| Compound | Case | Theory | Remark | O 1s core-level binding energy shift relative to the O average in the defect-free film [eV] |
|---|---|---|---|---|
| low-density a-InGaZnO4 (ρ = 4.75 g/cm³) | O atom (neighbours In at 2.07 Å (which has 5 O), In at 2.18 Å (4 O), In at 2.25 Å (5 O), In at 2.44 Å (6 O); 3.7 Å from the defect) at interstitial H (charge -1; as H on metal; nearest metals In at 1.7 Å, Zn at 3.2 Å, Ga at 3.4 Å, Ga at 3.7 Å and Zn at 3.8 Å) | LAK ΔSCF on r²SCAN geometries | not checked against measurements; a learned potential made the glass; usually not the lowest form at this charge; without the cell's charged background, about 0.2 eV higher per unit of positive charge | -0.54 |